- zinc-blende VN (F-43m), reaction: release_N2: the RPA on a reaction (on r2SCAN's orbitals, with some energies from r2SCAN) (remark: from its rivals) energy cost of N2 loss within the random-phase approximation (RPA) 2.54 eV per molecule